Computed values

MACE-MPA-0 (machine-learned potential) predicts that the (110) facet of Ag₃TeSe₄ [No. 31] (slab thickness = 11.0 Å) has a surface energy per unit area of 0.1 J/m².
r²SCAN predicts that the (100) facet of RuCoNi [No. 12] (slab thickness = 15.7 Å) has a surface energy per unit area of 2.5 J/m².
PBEsol predicts that the (001) facet of VNbO₄ [No. 88] (slab thickness = 5.1 Å) (remark: doubtful: the cells may differ in a second way, such as a distortion that only some of them made, so their differences needn't come from the stated change) has a surface energy per unit area of 0.6 J/m².
r²SCAN gives the (001) facet of pyrite-type GeN₂ [No. 205] (slab thickness = 4.7 Å) a surface energy per unit area of 1.8 J/m².
r²SCAN+D4 predicts that the (001) facet of CsAgCl₂ [No. 129] (slab thickness = 9.7 Å) (remark: doubtful: it includes the strain energy of another functional's geometry) has a surface energy per unit area of 0.1 J/m².
vdW-DF3-opt1 predicts that the (101) facet of YHf₂Rh₃ [No. 123] (slab thickness = 9.2 Å) (remark: doubtful: it includes the strain energy of another functional's geometry) has a surface energy per unit area of 2.1 J/m².
SevenNet-0 (machine-learned potential) predicts that the (100) facet of VW [No. 65] (slab thickness = 4.6 Å) has a surface energy per unit area of 4.5 J/m².
PBEsol predicts that the (010) facet of La₂YIn₃Te₆ [No. 12] (slab thickness = 6.7 Å) has a surface energy per unit area of 0.6 J/m².
PET-OMat-S (machine-learned potential) gives the (100) facet of BaNi₂SnSb [No. 129] (slab thickness = 6.8 Å) a surface energy per unit area of 0.6 J/m².
MACE-MPA-0 (machine-learned potential) predicts that the (110) facet of Fe₂IrAl₃ [No. 123] (slab thickness = 4.1 Å) has a surface energy per unit area of 1.7 J/m².
r²SCAN gives the (0001) facet of Sc₄Ir₂Rh [No. 166] (slab thickness = 14.6 Å) a surface energy per unit area of 1.2 J/m².
r²SCAN+SOC gives the (110) facet of Ag₂CuIn₄ [No. 12] (slab thickness = 12.2 Å) (remark: doubtful: it includes the strain energy of another functional's geometry) a surface energy per unit area of 0.8 J/m².
PET-OMAD-S (machine-learned potential) predicts that the (11-20) surface of Zr2In [P63/mmc] (10.0 Å film) has a surface energy per unit area of 1.5 J/m².
HSE06 predicts that the (10-10) facet of Au₂Cu₃InSn₆ [No. 164] (slab thickness = 3.7 Å) (remark: doubtful: it includes the strain energy of another functional's geometry) has a surface energy per unit area of 0.5 J/m².
PBEsol predicts that the (110) facet of NbAlC [No. 129] (slab thickness = 8.9 Å) has a surface energy per unit area of 1.5 J/m².
PBEsol gives the (101) facet of YCuBi₂ [No. 129] (slab thickness = 8.1 Å) a surface energy per unit area of 0.7 J/m².
PBEsol predicts that the (100) facet of NbFe₄B₂ [No. 65] (slab thickness = 5.0 Å) has a surface energy per unit area of 3.6 J/m².
PBEsol+SOC gives the (11-20) surface of RhCo3Ni2 [P3m1] (3.8 Å film) a surface energy per unit area of 2.7 J/m².
r²SCAN gives the (100) facet of BaAu₃Si [No. 107] (slab thickness = 9.3 Å) a surface energy per unit area of 0.7 J/m².
PET-OMat-S (machine-learned potential) gives the (010) facet of Sc₃FeC₄ [No. 71] (slab thickness = 10.8 Å) a surface energy per unit area of 2.1 J/m².
PET-OMat-S+D3(BJ) (machine-learned potential) predicts that the (100) surface of Hg3STe2 [Cmc21] (6.7 Å film) has a surface energy per unit area of 0.3 J/m².
r²SCAN+D3(BJ)-ATM gives the (10-11) facet of RaAs₂O₆ [No. 162] (slab thickness = 10.4 Å) a surface energy per unit area of 0.7 J/m².
optPBE-vdW predicts that the (10-10) facet of La₃As₂S [No. 164] (slab thickness = 11.1 Å) (remark: doubtful: it includes the strain energy of another functional's geometry) has a surface energy per unit area of 1.6 J/m².
HSE06 gives the (001) facet of Sc₃Zr₂Co₂ [No. 12] (slab thickness = 14.9 Å) (remark: doubtful: it includes the strain energy of another functional's geometry) a surface energy per unit area of 1.6 J/m².